Calculated properties

We ran WC on a neutral S-on-Se antisite (S_{Se}) (next to 3 Cd and 1 Zn) in CdZn5S3Se3 [P3m1] (36-atom cell, chemical potentials of the pure elements) (remark: doubtful: it includes the strain energy of another functional's geometry) and found that its energy of formation is -0.32 eV. We ran DFT-PBEsol on the (001) surface plane of TiGeSi [C2/c] (4.4 Å thick film) and found that its vacuum work function is 3.97 eV. We ran WC on a neutral Si vacancy in ZrSiO4 [F-43m] (24-atom cell, from the pure elements) (remark: doubtful: it includes the strain energy of another functional's geometry) and found that its energy of formation is 15.24 eV. We ran DFT-r2SCAN on a substitutional I impurity at the Te site (I_{Te}) in ordered SnS1.25Te0.5Se0.25 [Cm] (doped with 16.7% iodine) and found that its density of electronic states g(E) within roughly 0.4 eV on either side of the Fermi level is 0.120 states/eV per atom.